SiCl2I adsorbate on a Ni/Si-terminated NiSi(010) slab (bulk axes b < a < c) | RPBE//rev-vdW-DF2 (remark: the same calculation in rev-vdW-DF2 missed its lab check) | E_form using HCl, SiH4, HI and H2 gases as references -2.37 eV
bare rutile TiO2(110), ordered monolayer of the sulfonic acid C8H18O3S (R-SO3H → RSO3* + H*, R = octyl, H* on a surface anion), 3.49 molecules per nm², 2 per cell | r2SCAN+rVV10 on rev-vdW-DF2 geometries (remark: this kind of calculation missed its lab check; sensitive to the slab's thickness; such changes were mostly too negative) | vacuum level shift ΔE_vac on coating, excluding band bending -0.56 eV
gas-phase reaction Hf(CH3O)(MeCp)2(CH3) + HOSiH2OSiH2OH → Hf(OSiH2OSiH2OH)(CH3O)(MeCp)(CH3) + MeCpH, path: direct proton transfer from the second OH; second reactant: a molecular model of a pair of neighbouring silanols; surface modeled: silica; MeCpH: 1-methylcyclopentadiene | PW6B95-D3(BJ)//ωB97X-D3(BJ) (remark: not checked against measurements; part of the path wasn't followed, so the barrier may be higher) | enthalpy of the singlet transition state for step 2 of 2 relative to the separated reactants at 298 K 21.9 kJ/mol
gas-phase reaction e + GeCl3(OSiH3) → SiH3O⁺ + GeCl3⁻ + e (ion-pair formation, rearranged cation) | CCSD(T)//ωB97X-D3(BJ) (remark: not checked against measurements) | 0 K thermochemical limit for the reaction 6.83 eV